Mo<sub>2</sub>GaC MAX phase, +2% biaxial strain in the (0001) plane / r2SCAN meta-GGA / N(E) within ~0.2 eV of E<sub>F</sub> 0.541 states/eV per atom / E<sub>strain</sub> 6.764 meV/atom / half-trace of the in-plane stress tensor (compression negative) 4.049 GPa
ScGa<sub>2</sub>AlN<sub>4</sub> in R-3m / r2SCAN meta-GGA / directional harmonic mean hole mass ⟨1/m<sub>h</sub>*⟩⁻¹ 0.700 mₑ
Mg<sub>2</sub>CdZnO<sub>4</sub> in P3m1 / B1WC / calculated band-gap energy 2.27 eV
Li<sub>2</sub>SrSnTe<sub>4</sub> in I-42m / r2SCAN+D3(BJ)-ATM (remark: doubtful: it includes the strain energy of another functional's geometry) / formation energy -1.02 eV atom⁻¹